Calculated properties

| Crystal | Case | Functional | Remark | Defect formation energy at the boundary minus that of the same defect in bulk CoSi<sub>2</sub> [eV] |
|---|---|---|---|---|
| diffusion of the Si vacancy along the Σ11 (113)[1-10] symmetric tilt grain boundary in fluorite CoSi2 | - | r²SCAN | not checked against measurements | -1.77 |
| diffusion of the Co vacancy along the coincidence interface of Si-terminated CoSi2(111) with Ta-terminated WC-type TaN(0001) | matched at 7:12 surface cells, rotated by 10.9°, TaN strained by -2.2% and -2.2% | r²SCAN | this method missed its lab check; an idealized interface | -0.64 |
| diffusion of the Co vacancy along the coincidence interface of Si-terminated CoSi2(111) with N-terminated wurtzite AlN(000-1) | matched at 9:13 surface cells, rotated by 13.9°, AlN strained by 0.7% and 0.7% | r²SCAN | this method missed its lab check; an idealized interface | -1.27 |
| diffusion of the Si vacancy along the coincidence interface of Si-terminated CoSi2(111) with two sheets of graphene | matched at 3:7 surface cells, rotated by 10.9°, graphene strained by 0.1% and 0.1% | r2SCAN+rVV10 | the same calculation in r2SCAN missed its lab check; an idealized interface | -0.95 |